[vdW-DF-cx] MoSeS in P-3m1, N substituting for S (site 2 of 2), 1 in 12 (remark: doubtful): total spin magnetic moment of the cell = 0.137 Bohr magnetons, largest atomic spin magnetic moment = 0.035 Bohr magnetons
[r2SCAN] Ru3Ga4 in C2/m, No. 12, (001) slab, thickness t = 9.6 Å (remark: doubtful: it includes the strain energy of another functional's geometry): surface energy σ = 1.49 J/m2
[WC] rocksalt YN in Fm-3m, No. 225, (001) slab, thickness t = 12.3 Å: CBM depth below vacuum = 2.81 eV
[HSE06] GaAl3Sb2As2 in Pm, No. 6 (remark: doubtful: it includes the strain energy of another functional's geometry): mixing enthalpy with respect to Pm GaAl3Sb4 and Pm GaAl3As4 = 24.99 meV/atom